* SrLaCd₂Ge₂ in P-3m1: phonons alone in PBEsol, at 300 K electronic mean free path ℓ at T = 300 K 3.2 nm
* lanarkite-type Pb₂MoO₅: rev-vdW-DF2 D_calc 6.98 g/cm^3, decomposition energy (negative if stable) -2 meV per atom; vs lab value: density = 7.1 g/cm³ (single crystal)